Task: estimate the GGA-PBEsol result for a (100)-oriented surface of KLaNb2O6 (I-42m) (8.5 Å slab).
Answer: density of states within about 0.2 eV of the Fermi level 0.339 states/eV per atom

Q: What does HSE give for a (10-10)-oriented surface of Nb6CN2 (P-31m) (4.6 Å slab)?
A: The density of states within about 0.2 eV of the Fermi level is 0.484 states/eV per atom.

Q: What does rev-vdW-DF2 give for a sheet of Pd5SnTe2 (I4/mmm) (1 layer)?
A: The density of states within about 0.2 eV of the Fermi level is 0.425 states/eV per atom.

Task: estimate the GGA-PBEsol result for the (110) surface of Sc2HfCu (P4/mmm) (8.9 Å film).
Answer: density of states within about 0.2 eV of the Fermi level 1.192 states/eV per atom

Q: What does r²SCAN give for a (010)-oriented surface of In3Se2S2 (C2/m) (9.6 Å slab)?
A: The density of states within about 0.2 eV of the Fermi level is 0.115 states/eV per atom.

Q: What does r2SCAN+SOC give for a (100)-oriented surface of TiRh2Sn (I4/mmm) (6.1 Å slab)?
A: The density of states within about 0.2 eV of the Fermi level is 0.784 states/eV per atom.

Task: estimate the r2SCAN+SOC result for the (110) surface of Ta5W3 (P4/mmm) (9.1 Å film).
Answer: density of states within about 0.2 eV of the Fermi level 0.914 states/eV per atom

Task: estimate the GGA-PBEsol result for HfZrSn (P4/nmm).
Answer: density of states within about 0.2 eV of the Fermi level 0.711 states/eV per atom

Q: What does r²SCAN give for a (001)-oriented surface of AuZn (P2_13) (10.0 Å slab)?
A: The density of states within about 0.2 eV of the Fermi level is 0.282 states/eV per atom.

Task: estimate the r²SCAN result for W3CrB4 (Imm2).
Answer: density of states within about 0.2 eV of the Fermi level 0.394 states/eV per atom

Task: estimate the LDA result for a (110)-oriented surface of Ti2TaNb8 (C2/m) (8.6 Å slab).
Answer: density of states within about 0.2 eV of the Fermi level 1.458 states/eV per atom

Task: estimate the HISS result for a (110)-oriented surface of MgPd5Ag4 (P4/mmm) (8.9 Å slab).
Answer: density of states within about 0.2 eV of the Fermi level 0.188 states/eV per atom